First-principles data

We ran a mean-field microkinetic model on rev-vdW-DF2 (worse than guessing on published processes) on thermal ALD of Ru on Ru(10-15) from Ru(CH2CHCHCH2)(PhEt), then O3 (doses: 10 Pa for 2 s then 100 Pa for 10 s, with 5 s purges, PhEt: ethylbenzene) (remark: this model missed its lab check; every site acts as a step edge in the model; the precursor already loosens a ligand as it lands; the model has no sink for the precursor's carbon, so any that stays limits growth; saturation is unsure, as dense layers rebuild the surface; by-products leave only because the model's crowding weakens their binding; unlimited, CVD-like growth from an endless supply of gas, with solid C favoured) and found that its net Ru growth per cycle at 200 °C is 550 atoms/nm², its net Ru growth per cycle at 300 °C is 670 atoms/nm² and its net Ru growth per cycle at 400 °C is 160 atoms/nm².